{"formula": "C5HfTa4", "sg": "R-3m", "case": "ε_biax = -0.5% in the (0001) plane", "xc": "DFT (PBEsol)", "V/N [Å3/atom]": 11.1}
{"formula": "BC2N", "sg": "P2221", "case": "-1.6% biaxial strain in the (010) plane", "xc": "DFT (PBE)", "V/N [Å3/atom]": 5.8}
{"formula": "BiSbN2Cl2", "sg": "Cmmm", "case": "at 3 GPa", "xc": "WC", "remark": "doubtful", "DOS near EF (about ±0.2 eV) [states/eV per atom]": 0.300}
{"formula": "MoS2Se2W", "sg": "Pm", "xc": "DFT (PBE)", "hole effective mass (harmonic mean over directions) [m0]": 0.750}
{"formula": "S3Sb2", "case": "atomically thin sheet", "xc": "DFT (PBEsol)", "cell parameter a [angstrom]": 3.800, "cell length b [angstrom]": 10.71, "mean distance to the closest neighbouring atom [angstrom]": 2.505, "separation of the outermost nuclei along the surface normal [angstrom]": 4.970}
{"formula": "LiCo2GaO4", "sg": "C2/m", "case": "+1% biaxial strain in the (001) plane", "xc": "DFT (r2SCAN)", "remark": "doubtful", "DOS near EF (about ±0.2 eV) [states/eV per atom]": 0.052}
{"formula": "ordered Sn0.5Ge0.5Te", "sg": "Pmn2_1", "case": "under 4 GPa pressure", "xc": "rev-vdW-DF2", "V/N [Å3/atom]": 26.9}
{"formula": "NbS2", "sg": "P-3m1", "xc": "PBE+D3(BJ)", "DOS near EF (about ±0.2 eV) [states/eV per atom]": 0.532, "avg. Fermi velocity vF [10⁵ m/s]": 4.918}